Computed values

formula & space group & case & theory & remark & result \\
\hline
tetragonal In$_4$BiTe$_2$ & #141 & Sn at the Bi position, 1/4 substitution & r²SCAN & - & lattice constant a 9.753 Å; lattice constant c 9.613 Å; mean distance from the doped site to its 8 nearest neighbours 3.191 Å; change in volume per atom -0.954 % \\
Cs2PbGeBr6 & Fm-3m & - & r²SCAN & - & lattice constant a 11.47 Å \\
tetragonal CrMn$_2$Ni & #123 & - & GGA-PBEsol & doubtful & lattice constant a 2.892 Å; lattice constant c 5.424 Å; density 8.074 g/cm³; mean distance to the nearest neighbour 2.449 Å; shortest distance between two atoms 2.444 Å \\
tetragonal K$_3$CrO$_8$ & #121 & Ba at the K position (12-fold site), 1/6 substitution & r²SCAN & - & lattice constant a 6.708 Å; lattice constant c 7.604 Å; mean distance from the doped site to its 12 nearest neighbours 2.894 Å; change in volume per atom 1.063 % \\
tetragonal BaCaCo$_2$O$_5$ & #123 & - & r²SCAN & - & lattice constant a 3.838 Å; lattice constant c 7.521 Å; density 5.624 g/cm³; mean distance to the nearest neighbour 2.084 Å; mean distance from Co to its 5 nearest neighbours 1.943 Å \\
rhombohedral SrIr$_2$Zn & #166 & Ni at the Ir position, 1/16 substitution & GGA-PBEsol & - & lattice constant a 4.380 Å; lattice constant c 16.02 Å; mean distance from the doped site to its 7 nearest neighbours 2.548 Å; change in volume per atom -0.927 % \\
trigonal LaPt$_2$B & #153 & Sr at the La position, 1/9 substitution & r²SCAN & - & lattice constant a 5.572 Å; lattice constant c 7.920 Å; mean distance from the doped site to its 14 nearest neighbours 3.160 Å; change in volume per atom -0.338 % \\
BaSiP2O8 & C2/m & Sn substituting for P, 1 in 8 & HSE & - & lattice constant a 7.964 Å; lattice constant b 5.025 Å; lattice constant c 7.726 Å; mean distance from the doped site to its 4 nearest neighbours 1.917 Å; change in volume per atom 1.932 % \\